DFT results

crystal  symmetry  case  method  remark  ΔEf [eV]
half-Heusler YAuSn  -  neutral Au vacancy, 24-atom cell, from the pure elements  DFT (PBEsol)  -  1.92
TaMo2N3  Pmm2  neutral Mo-on-Ta antisite, 24-atom cell, from the pure elements  rev-vdW-DF2  doubtful: it includes the strain energy of another functional's geometry  1.67
ScCd₃  P6₃/mmc  neutral Sc vacancy, 24-atom cell, Cd-rich  DFT (r2SCAN)  -  0.48
SnSi₂CGe₂  P3m1  neutral antisite Ge on the C sublattice, 24-atom cell, from the pure elements  PET-MAD-S 1.6 (machine-learned potential)  -  -0.60
Pt₃TeS₃Se₂  Cm  neutral Se vacancy (site 2 of 2), 27-atom cell, from the pure elements  PET-OMat-S (machine-learned potential)  doubtful: it includes the strain energy of another functional's geometry  1.35
In4Te2SeS  P3m1  neutral In-on-Se antisite, 32-atom cell, from the pure elements  PET-OMat-S+D3(BJ) (machine-learned potential)  -  2.51
KMo2AgC2  P-6m2  neutral Ag interstitial, 24-atom cell, from the pure elements  MACE-MPA-0 (machine-learned potential)  -  1.99
Cd₂SeTe  P4̄m2  neutral Te vacancy, under +2% of biaxial strain in the (001) plane, 32-atom cell, from the pure elements  PBE+D3(BJ)  doubtful: it includes the strain energy of another functional's geometry  2.30
ZnTe  -  neutral Te self-interstitial, 32-atom cell, Te-rich  MACE-MPA-0 (machine-learned potential)  -  2.51
In3P2As  Imm2  neutral As-on-P antisite, 30-atom cell, from the pure elements  DFT (PBEsol)  -  0.05
AlInGa₂S₆  R3  neutral antisite In on the Ga sublattice (site 1 of 2), 30-atom cell, from the pure elements  MACE-MPA-0 (machine-learned potential)  -  -0.03
TaNbN₂  P3̄m1  neutral B at an interstitial site, under +1.2% of biaxial strain in the (0001) plane, 32-atom cell, from the pure elements  PET-OMat-S (machine-learned potential)  -  3.95